DFT results

compound; space group; system; functional; remark; result
Nb3V2Ru3; Amm2, orthorhombic; -; r²SCAN; -; mean nearest-neighbour (NN) distance of niobium for a coordination number of 8 2.700 Å
W6SeS3; Amm2; -; PET-OMat-S (machine-learned potential); doubtful: it includes the strain energy of another functional's geometry; E_form 0.0 eV/atom
Fe3Si4; C2/m, monoclinic; -; r²SCAN; -; E_form -0.1 eV/atom
BaCu2GaS4; I-42m, tetragonal; neutral Ga-on-S antisite defect (Ga_{S}), 32-atom cell; HISS; -; N(E) within ~0.4 eV of EF 0.220 states/eV per atom
BaPdCl4; Pbcn; Ga substituting for Pd, 1 in 4; PBEsol; -; substitution energy -0.3 eV
MoCS(010) surface; Cmc21, orthorhombic; 10.1 Å film; r²SCAN; -; calculated Eg 0.0 eV
NaLi2CrO4; I-42m; (100) surface, 10.0 Å film; r²SCAN; -; "nearest-neighbor distance averaged over all atoms 1.841 Å; slab thickness between the outermost nuclei 9.234 Å; minimum distance between any two atoms 1.656 Å"
TaNb4Se2S2; C2/m, monoclinic; S-site Br (Br_{S}), 1 in 6; HSE06; -; substitution energy 2.3 eV
Sr3Pt4Zn4; I-43m, cubic; -; r2SCAN+SOC; doubtful: it includes the strain energy of another functional's geometry; E_form -0.7 eV/atom
Pd12AuIn3; P4/mmm, tetragonal; In-site Ge (Ge_{In}) (site 2 of 2), 1 in 6; r2SCAN+SOC; -; N(E) within ~0.4 eV of EF 0.735 states/eV per atom
Pb3CdSnTe5(010) surface; Cm, monoclinic; 9.0 Å film; HSE06; -; surface formation energy 0.2 J/m^2
CuB2C8N8; C2/m; sheet, 1 layer; HSE06+D3; -; magnetic moment 0.1 μB per atom
GaAl2BP4; P3m1, trigonal; -; SevenNet-l3i5 (machine-learned potential); -; V/N 19 Å³ per atom
Zr3S2Se4; C2/m, monoclinic; sheet, 2 layers; LDA; -; ionization potential 5.9 eV
AgCuZnSnTe4; I-4, tetragonal; Sn-site Ti (Ti_{Sn}), 1 in 4; r²SCAN; -; "cell parameter a 6.251 Å; unit cell dimension c 12.30 Å; mean dopant–neighbour distance over the 4 closest atoms 2.647 Å; ΔV_atom/V_atom -1.470 %"
LaPt2Ni3; P6/mmm, hexagonal; -; PET-OMat-S (machine-learned potential); -; V/N 16 Å³ per atom
CaMgTaN3; P21/m; (001) surface, 7.7 Å film; HSE06; -; calculated Eg 2.6 eV
Co3Ga2; P4/mmm, tetragonal; -; HSE03; doubtful: the cells may be in different spin or electronic states, so their differences needn't come from the stated change; magnetic moment 0.7 μB per atom
Ti5Co6Zn; Immm, orthorhombic; -; PBEsol+DMFT; -; "largest lasting magnetic moment of any d shell in the paramagnetic regime 0.358 μB; largest equal-time local magnetic moment of any d shell 1.624 μB; mass enhancement m*/m 1.532"
InGa5PSb5; P3m1, trigonal; neutral Ga vacancy (V_{Ga}) (site 5 of 5), 36-atom cell, from the pure elements; PBEsol; -; formation enthalpy 1.7 eV
TaFeCo4; F-43m; neutral Fe-on-Co antisite, 24-atom cell; PBEsol; -; "N(E) within ~0.4 eV of EF 1.240 states/eV per atom; spin polarization near EF -51.47 %; M_tot per cell 25.6 μB; largest single-site spin moment (m_max) 2.595 μB"
MgTe2(010) surface; Pnnm, orthorhombic; 17.6 Å film; r²SCAN; -; calculated Eg 1.0 eV
Y5Zr3N8; R-3m, rhombohedral; neutral Y vacancy (V_{Y}) (site 2 of 3), 32-atom cell, from the pure elements; r2SCAN+D3(BJ)-ATM; -; formation enthalpy 4.9 eV
Ca2AuGa(110) surface; P4/mmm, tetragonal; 7.6 Å film; HSE06; doubtful: it includes the strain energy of another functional's geometry; surface formation energy 0.7 J/m^2
Li2TiO3(010) surface; C2/c, monoclinic; 8.6 Å film; r²SCAN; -; calculated Eg^dir 2.582 eV
Ga3BN2P2; P3m1; neutral N vacancy (next to 4 Ga), 32-atom cell; HSE12s; -; N(E) within ~0.4 eV of EF 0.083 states/eV per atom
Nb5WC3N3; P3m1, trigonal; -; HSE06; -; N(E) within ~0.4 eV of EF 0.292 states/eV per atom
BaNi2Ga2(100) surface; I4/mmm, tetragonal; 4.2 Å film; HSEsol; doubtful: it includes the strain energy of another functional's geometry; surface formation energy 0.9 J/m^2
MgTiAu4(110) surface; P4/mmm, tetragonal; 7.2 Å film; HSE12s; -; vacuum work function 4.5 eV
LiTaO3(010) surface; Cmcm, orthorhombic; 11.3 Å film; MACE-MPA-0+D3(BJ) (machine-learned potential); -; surface formation energy 2.9 J/m^2
Ta5Te2; -; Ta-site Nb (Nb_{Ta}) (next to 13 Ta and 1 Te) in a sheet, 1 in 20; MS0; doubtful: it includes the strain energy of another functional's geometry; substitution energy -0.1 eV
YSc2S3(11-20) surface; P-3m1, trigonal; 5.6 Å film; HSE12s; doubtful: it includes the strain energy of another functional's geometry; surface formation energy 1.0 J/m^2